First-principles data

rev-vdW-DF2//r²SCAN+rVV10 run on H/Si(100)-(2×1) at one H per dimer atom, reaction Si-H* + TiI4 → Si-TiI3* + HI, supercell area of 1.18 nm² (remark: not checked against measurements) finished: final-state energy with products adsorbed, relative to reactants at infinite separation = 0.74 eV, reaction energy from the separated reactants to the separated products = 1.01 eV, desorption energy of the gaseous by-product = 0.27 eV
r²SCAN+rVV10 run on clean Ru(0001) surface, reaction RuCp2 → C10H9Ru* + H* (by C-H scission; RuCp2 = bis(cyclopentadienyl)ruthenium) at a full inhibitor layer of pyridine (bound by pyridine → pyridine*; 2.5 per nm²), less one molecule per cell,, supercell area of 1.57 nm² (remark: not checked against measurements) finished: final-state energy with products adsorbed, relative to reactants at infinite separation = -1.22 eV
RPBE//r²SCAN+rVV10 run on clean W(110) surface, reaction MoCp2H2 → MoH(C5H5)2* + H* (MoCp2H2 = bis(cyclopentadienyl)dihydridomolybdenum), supercell area of 1.13 nm² (remark: not checked against measurements) finished: final-state energy with products adsorbed, relative to reactants at infinite separation = -2.85 eV
optB88-vdW//rev-vdW-DF2 run on the reaction CHCHCHCHC* → CHCHCHC* + CH* on N/Ti-terminated TiN(100) (remark: not checked against measurements) finished: energy of reaction with all species adsorbed separately = 0.91 eV
optB88-vdW//rev-vdW-DF2 run on decomposition of adsorbed cyclo[CH(SiH)CHCHCHCH] into the adsorbates cyclo[CH(Si)CHCHCHCH] and H on ScSi(010) terminated by Sc and Si (unit cell with c < a < b) (remark: not checked against measurements; the program warned about an electronic state) finished: energy of reaction with all species adsorbed separately = -0.16 eV
optB88-vdW//rev-vdW-DF2 run on reaction Ta((CH3)3CN)(N(CH3)2)2(NH3)* → Ta((CH3)3CN)(HN(CH3)2)(N(CH3)2)(NH2)* on N-terminated ε-TaN(10-11) (remark: this method puts whole depositions too far uphill) finished: energy of reaction with all species adsorbed separately = -0.28 eV
rev-vdW-DF2 run on reaction SiCH3* + H* → CH4* + Si* on Si-terminated MnP-type RhSi(011) (axes b < a < c) (remark: not checked against measurements) finished: energy of reaction with all species adsorbed separately = 0.10 eV
optB88-vdW//r²SCAN+rVV10 run on bare Mo(110), reaction AlEt3 → AlEt2* + Et* (AlEt3 = triethylaluminium) at a full inhibitor layer of aniline (bound by aniline → C6H6N* + ½ H2; 2.6 per nm²), less one molecule per cell,, 1.54 nm² cell (remark: not checked against measurements) finished: final-state energy with products adsorbed, relative to reactants at infinite separation = -1.71 eV
optB88-vdW//r²SCAN+rVV10 run on amorphous SiO2 with 4.1 OH per nm², reaction O-[C3H9Si]* + HfCp(OMe)3 → O-Hf(C5H5)(OMe)2* + [C3H9Si]OMe (HfCp(OMe)3 = (cyclopentadienyl)trimethoxohafnium) at a full inhibitor layer of (dimethylamino)trimethylsilane (bound by SiMe3(NMe2) + H* → SiC3H9* + C2H7N; 2.8 per nm²), less one molecule per cell,, 1.45 nm² cell (remark: not checked against measurements; one patch of a glass that a learned potential made; the separated products may be too high; the slab has a lower form) finished: reaction energy from the separated reactants to the separated products = -0.13 eV
optB88-vdW//rev-vdW-DF2 run on decomposition of adsorbed CCHCCHC to adsorbed CCHC and adsorbed CHC on the Co(0001) surface (remark: not checked against measurements) finished: energy of reaction with all species adsorbed separately = 0.35 eV
rev-vdW-DF2 run on the reaction CH3CH2CH2C* → CH3CH2CHC* + H* on Si-terminated hexagonal MoSi2(10-11) (remark: not checked against measurements) finished: energy of reaction with all species adsorbed separately = -0.17 eV
r²SCAN+rVV10 run on hydrogenated amorphous silicon carbonitride (SiCN:H) with 39% H (modelled as Si36N22C28H54), reaction Si-H + H2 → Si-H + H2 of one molecule with one Si-H bond, at one 1.46 Å bond picked for a low product, with the attacked Si bonded to 1 H and 3 N, and the leaving H to 1 Si (remark: this method missed its lab check on reaction energies; the glass is a bond-switching model; an exchange, so it measures only a rearrangement of the glass) finished: energy of reaction (referenced to the free gas and pristine glass, with the byproduct desorbed to the gas phase, negative when favorable) = -0.41 eV